Crystal & System & Functional & Remark & In–Sb(leaving group) Wiberg bond index & IAO partial charge of the central In [e] & Partial charge on the leaving antimony from intrinsic atomic orbital analysis [e] \\
\hline
second transition state in the aqueous oxidation of the In-Sb bond of In(OH)2(H2O)-SbH2 (a cluster model of InSb) by H2O2 & 3 further explicit waters, etchant at 1 mol/L, multistep oxidation; at this point: Sb-O forms, In-Sb breaks, O-O breaks and H transfer & ωB97M-V/SMD//B3LYP-D4 & probably too high, as this functional overestimates saddles with a long O-O bond & 0.61 & 1.35 & 0.21 \\